Computed values

Within r2SCAN+rVV10, a full inhibitor layer of methoxytrimethylsilane (bound by SiMe3(OMe) + H* → SiC3H9* + CH4O) on a-SiO2 with an OH site density of 4.1 sites/nm² (inhibitor coverage 2.8 nm⁻² (molecules), 1.45 nm² cell) (remark: this method missed its lab check on layers' densities and losses; one patch of a glass that a learned potential made; the slab has a lower form; this layer may not form) is found to have a mean reaction energy per molecule of -0.32 eV and an adsorption reaction energy of the weakest-bound molecule in the layer (negative = exothermic) of -0.10 eV. Within r2SCAN, H at a vacancy trap on the N sublattice of AlTi2N [P6_3/mmc] (hydrogen with 6 Ti in its first coordination shell) is found to have a H vibrational energy ħω (lowest of three modes, frozen host lattice) of 107 meV, an energy quantum of the second-highest of the three localised hydrogen vibrations with the host held fixed of 109 meV and a ħω_max of the three H modes (fixed host) of 109 meV. An O atom (neighbours Ga at 1.86 Å (which has 4 O), In at 2.22 Å (5 O), In at 2.24 Å (6 O); 2.43 Å from the defect) at an O vacancy (charge +1; the missing O was bonded to 2 In and 2 Ga; nearest metals In at 1.8 Å, Ga at 2.0 Å, In at 2.3 Å, Ga at 2.8 Å and Ga at 3.4 Å) in amorphous In-Ga oxide (In:Ga = 2:1) was studied in LAK on r2SCAN geometries (remark: not checked against measurements; a learned potential made the glass; it may ionize in a larger cell; this form is never the stable one in HSE06), where its ¹⁷O isotropic hyperfine coupling constant equals -85.0 MHz, its ¹⁷O hyperfine tensor eigenvalue closest to zero equals -74.0 MHz, its ¹⁷O hyperfine principal value (intermediate in magnitude) equals -74.0 MHz and its ¹⁷O hyperfine principal value (largest in magnitude) equals -106 MHz. Within PBE0-D3(BJ)/SMD//B3LYP-D4, germanium–hydrogen bond cleavage by HCl in aqueous media for germanium modeled as a GeH(GeH3)2–H cluster (extra explicit H2O: 3, etchant: 1 mol/L, preassociated, pathway: direct, no adduct) (remark: this method missed its lab check) is found to have a Gibbs energy change ΔG for forming the prereaction complex from the separated reactants at 25 °C of 27.0 kJ mol⁻¹, a relative Gibbs free energy of the TS for Ge–Cl formation, Ge–H cleavage and 2 H transfers at 25 °C (separated reactants = 0) of 112.7 kJ mol⁻¹ and a ΔGPC relative to isolated reactants (T = 25 °C) of 6.4 kJ mol⁻¹.